| crystal | system | method | remark | result |
|---|---|---|---|---|
| methylated amorphous SiO2 (a model of SiOCH), with 2.8 Si-CH3 and 1.4 OH per nm² | reaction O-H* + Ni(dmap)2 → O-Ni(dmap)* + Hdmap (Ni(dmap)2 = bis(1-dimethylamino-2-propoxo)nickel) at a full inhibitor layer of (dimethylamino)trimethylsilane (bound by SiMe3(NMe2) + H* → SiC3H9* + C2H7N; 0.7 per nm²), 1.45 nm² cell, gas at 10 Pa | transition-state theory on optB88-vdW//r2SCAN+rVV10 | not checked against measurements; an unconfirmed saddle; one patch of a glass that a learned potential made; the slab may have a lower form; with estimated vibrations | activation energy for reaction out of the adsorbed state from the Arrhenius equation at 250 °C 1.10 eV; log10 of the rate constant from the adsorbed state in s⁻¹ at 250 °C 3.6; log10 of the reverse rate constant in s⁻¹ at 250 °C 10.1; log10 of the fraction of impinging molecules that react at 250 °C -7.0 |
| clean W(110) surface | reaction LaCp3 → C15H14La* + H* (by C-H scission; LaCp3 = tris(cyclopentadienyl)lanthanum) at a full inhibitor layer of (dimethylamino)trimethylsilane (bound by SiMe3(NMe2) → SiC5H14N* + ½ H2; 2.0 per nm²), less one molecule per cell,, 1.48 nm² supercell, gas pressure 10 Pa | transition-state theory on r2SCAN+rVV10 | not checked against measurements; a higher saddle may lie on the way; an unconfirmed saddle; with estimated vibrations | activation energy for reaction out of the adsorbed state from the Arrhenius equation at 250 °C 0.42 eV; log10 of the attempt frequency for reaction from the adsorbed state in s⁻¹ at 250 °C 13.1; log10 of the rate constant from the adsorbed state in s⁻¹ at 250 °C 9.0; log10 of the reverse rate constant in s⁻¹ at 250 °C -0.6; log10 of the fraction of impinging molecules that react at 250 °C 0.0 |